DFT results

## orthorhombic AsCaISr (Pmm2)
PBEsol results
volume: 43 Å³/atom

## trigonal FeMnTe₂ (P3̄m1), +1% biaxial strain parallel to (0001)
r2SCAN+rVV10 results
magnetic moment: 1.3 μB per atom

## hexagonal ordered In₀.₅Ga₀.₅N (P6₃mc), at 8 GPa
PBE results
volume: 12 Å³/atom

## orthorhombic EuFe₆In₆ (Immm)
PBE+U results
volume: 18 Å³/atom

## MoGeO4 (I-4m2)
PBE results
remark: doubtful: it includes the strain energy of another functional's geometry
enthalpy of formation: -1.5 eV atom⁻¹

## monoclinic AlGaIn₄P₆ (Cm), applied [001]–[010] shear of +2.25%
PBEsol results
E_strain: 0.919 meV per atom
τ_shear: 0.554 GPa

## CdCl2-type CoCl2 (R-3m), +1.6% uniaxial strain along [11-20]
vdW-DF-cx results
magnetic moment: 1.0 μB per atom

## monoclinic Ge₆SSe₂Te₃ (C2), -1% biaxial strain parallel to (001)
PBE results
volume: 25 Å³/atom

## triclinic ordered Na₀.₄Li₀.₆FeO₂ (P1̄)
PBE+U results
maximum local spin moment: 4.280 μB

## marcasite-type ruthenium diarsenide (Pnnm), +1.5% strain along the [010] axis, no transverse cell relaxation
WC results
remark: without LO-TO splitting
maximum zone-center phonon frequency (no LO-TO splitting): 292 cm⁻¹

## orthorhombic MoTaW₂ (Pmmm)
vdW-DF results
density of states N(E) averaged over approximately EF ± 0.2 eV: 0.431 states/eV per atom
Fermi velocity averaged over the Fermi surface: 7.285 10⁵ m/s

## hexagonal Eu₂Re₃Ru (P6₃/mmc)
PBE+U results
enthalpy of formation: 0.3 eV atom⁻¹